In₂S₃ (diindium trisulfide) (space group #148)
functional: DFT-r2SCAN
energy spacing of the two uppermost valence bands: 0.10 eV

LiNb₃O₈ (lithium triniobate) (space group #63)
functional: DFT-r2SCAN
energy spacing of the two uppermost valence bands: 0.00 eV

Au3SbS3 (space group R3c)
functional: DFT-r2SCAN
energy spacing of the two uppermost valence bands: 0.44 eV

C₁₈H₂₂MgO₁₄ (space group #2)
functional: r²SCAN+rVV10
energy spacing of the two uppermost valence bands: 0.08 eV

Cs₃KZn₂Cl₈ (space group #164)
functional: r²SCAN+rVV10
energy spacing of the two uppermost valence bands: 0.00 eV

CeYAsO₂ (space group #107)
functional: DFT-r2SCAN
energy spacing of the two uppermost valence bands: 0.00 eV

Ho₄TiO₄Se₄ (space group #12)
functional: DFT-r2SCAN
energy spacing of the two uppermost valence bands: 0.10 eV

Ba₂SrSb₂ (space group #14)
functional: r²SCAN+rVV10
energy spacing of the two uppermost valence bands: 0.00 eV

C₅H₃N₃OS (space group #15)
functional: r²SCAN+rVV10
energy spacing of the two uppermost valence bands: 0.09 eV

BiInSeS₂ (space group #11)
functional: r²SCAN+rVV10
energy spacing of the two uppermost valence bands: 0.07 eV

Tl₂BeSnTe₄ (space group #121)
functional: r²SCAN+rVV10
energy spacing of the two uppermost valence bands: 0.38 eV

Rb₂YGaBr₆ (space group #14)
functional: r²SCAN+rVV10
energy spacing of the two uppermost valence bands: 0.00 eV